Computed values

Task: estimate the HSE06 result for a P dopant on a Si site (site 2 of 2) in ordered Ge0.75Si0.25 in No. 156 (12.5% P substitution).
Answer: calculated energy of the lowest unoccupied state relative to the highest occupied state 0.000 eV

Q: What does PBE give for a neutral In vacancy in ordered In0.5Ga0.5N in No. 115 (32 atoms/cell)?
A: The calculated energy of the lowest unoccupied state relative to the highest occupied state is 0.171 eV.

Task: estimate the PBE+D3(BJ) result for Zn substituting for Ga in Ag2Ga2TeSe3 in Fmm2 (1 in 8).
Answer: calculated energy of the lowest unoccupied state relative to the highest occupied state 0.000 eV

Q: What does B3LYP give for N substituting for O in LiAlO2 in P41212 (6.25% N)?
A: The calculated energy of the lowest unoccupied state relative to the highest occupied state is 3.205 eV, the net spin magnetisation per cell is 1 μB and the largest local spin magnetic moment μ_spin is 0.558 μB.

Q: What does LDA give for Sn2PtSSe5 in No. 156?
A: The calculated energy of the lowest unoccupied state relative to the highest occupied state is 0.000 eV.

Task: estimate the LDA result for a Hg dopant on a Ga site (site 2 of 4) in ordered GaTe0.25Se0.75 in No. 156 (1 of 16 replaced).
Answer: calculated energy of the lowest unoccupied state relative to the highest occupied state 0.000 eV

Task: estimate the GFN1-xTB (tight binding) result for a P dopant on a Ge site in ordered Ge0.125Si0.875 in No. 111 (-2.25% biaxial strain in the (001) plane, 1/4 doping).
Answer: calculated energy of the lowest unoccupied state relative to the highest occupied state 0.000 eV

Task: estimate the HSE03 result for a vanadium dopant on a Ti site in RbKTiCl6 in No. 216 (1 of 4 replaced).
Answer: calculated energy of the lowest unoccupied state relative to the highest occupied state 2.210 eV, net spin magnetisation per cell 1 μB and largest local spin magnetic moment μ_spin 1.015 μB

Task: estimate the PBEsol result for a neutral Ar interstitial in wurtzite InAs in P63mc (36-atom cell).
Answer: calculated energy of the lowest unoccupied state relative to the highest occupied state 0.000 eV

Task: estimate the PBEsol result for a neutral O vacancy in CoCr2O4 spinel (28 atoms/cell).
Answer: calculated energy of the lowest unoccupied state relative to the highest occupied state 0.000 eV

Q: What does r2SCAN give for a neutral As vacancy in cubic BAs in No. 216 (54 atoms/cell)?
A: The calculated energy of the lowest unoccupied state relative to the highest occupied state is 0.000 eV.

Task: estimate the rev-vdW-DF2+U result for a Cl dopant on an O site (site 1 of 2) in ScBi2FeO6 in No. 146 (16.7% Cl substitution) (remark: not the ground state).
Answer: calculated energy of the lowest unoccupied state relative to the highest occupied state 1.802 eV

Task: estimate the PBEsol result for a neutral As vacancy in Ga3AsSb2 in No. 44 (30 atoms/cell).
Answer: calculated energy of the lowest unoccupied state relative to the highest occupied state 0.000 eV

Task: estimate the r2SCAN result for a Sb dopant on a Te site (next to 3 Hg and 1 Mg) in MgHgSeTe in No. 160 (1 of 8 replaced) (remark: doubtful: the moment doesn't fit the electron count, so bands are partly filled on this k-mesh).
Answer: calculated energy of the lowest unoccupied state relative to the highest occupied state 0.000 eV

Q: What does PBE+D3(BJ) give for Bi substituting for Se in ZrSSe in P3m1 (1 in 9)?
A: The calculated energy of the lowest unoccupied state relative to the highest occupied state is 0.000 eV.

Q: What does r2SCAN give for a Ge dopant on a Sb site (next to 1 Ga and 3 In) in In2Ga3As3Sb2 in No. 1 (1 of 6 replaced) (remark: doubtful: the moment doesn't fit the electron count, so bands are partly filled on this k-mesh)?
A: The calculated energy of the lowest unoccupied state relative to the highest occupied state is 0.000 eV.

Q: What does PBE give for a Ta dopant on a W site (site 3 of 3) in ordered WS1.5Se0.5 in No. 187 (25% Ta substitution)?
A: The calculated energy of the lowest unoccupied state relative to the highest occupied state is 0.000 eV.

Q: What does PBEsol give for NaFeO2 in No. 12?
A: The calculated energy of the lowest unoccupied state relative to the highest occupied state is 0.000 eV.

Q: What does PBEsol give for a neutral Sn-on-S antisite (next to 6 Pb) in Pb2SnS3 in No. 164 (24 atoms/cell)?
A: The calculated energy of the lowest unoccupied state relative to the highest occupied state is 0.000 eV.

Q: What does revPBE give for a neutral Cd vacancy in zinc-blende CdO (32 atoms/cell)?
A: The calculated energy of the lowest unoccupied state relative to the highest occupied state is 0.000 eV.

Q: What does rSCAN give for a P dopant on a Si site (site 5 of 5) in Ge7Si5 in No. 156 (20% P substitution)?
A: The calculated energy of the lowest unoccupied state relative to the highest occupied state is 0.000 eV.

Task: estimate the PBE result for a Sb dopant on a Te site (site 4 of 5) in Cd2Mn3Te5 in No. 8 (1 of 15 replaced) (remark: not the ground state).
Answer: calculated energy of the lowest unoccupied state relative to the highest occupied state 0.000 eV

Task: estimate the revPBE result for a Ga dopant on a Hg site (site 1 of 3) in HgS in No. 186 (16.7% Ga substitution).
Answer: calculated energy of the lowest unoccupied state relative to the highest occupied state 0.000 eV

Task: estimate the B3LYP result for a neutral Pt vacancy (site 3 of 3) in K2Pt4Se3S3 in No. 8 (24 atoms/cell).
Answer: calculated energy of the lowest unoccupied state relative to the highest occupied state 0.784 eV

Task: estimate the HSE06 result for cubic perovskite KNiF3 in No. 221 (remark: not the ground state).
Answer: calculated energy of the lowest unoccupied state relative to the highest occupied state 5.244 eV and largest local spin magnetic moment μ_spin 1.828 μB
In the lab, it shows an ordered moment of 2.2 μB (cubic, for Ni, 4.2 K).

Q: What does PBEsol give for GeSi15 in Cm?
A: The calculated energy of the lowest unoccupied state relative to the highest occupied state is 0.107 eV.

Q: What does PBEsol give for a neutral N self-interstitial in GaAlNP in No. 156 (36 atoms/cell)?
A: The calculated energy of the lowest unoccupied state relative to the highest occupied state is 0.000 eV.

Task: estimate the PBEsol result for a neutral P vacancy (site 4 of 5) in Ta2Nb4AsP5 in Cm (36-atom cell).
Answer: calculated energy of the lowest unoccupied state relative to the highest occupied state 0.000 eV

Task: estimate the PBE result for Cd substituting for Li in LiBaBi in P-62m (11.1% Cd).
Answer: calculated energy of the lowest unoccupied state relative to the highest occupied state 0.000 eV

Task: estimate the PBEsol result for a neutral Ge vacancy (site 2 of 3) in ordered Ge0.375Si0.625 in No. 8 (32 atoms/cell).
Answer: calculated energy of the lowest unoccupied state relative to the highest occupied state 0.000 eV

Q: What does vdW-DF-cx give for an As dopant on a S site (next to 2 Hf and 1 Ti) in HfTi2ZrS8 in No. 10 (12.5% As substitution)?
A: The calculated energy of the lowest unoccupied state relative to the highest occupied state is 0.000 eV.

Q: What does rev-vdW-DF2 give for a neutral W-on-Te antisite (site 1 of 4) in W3MoSe4Te4 in No. 156 (36 atoms/cell)?
A: The calculated energy of the lowest unoccupied state relative to the highest occupied state is 0.000 eV.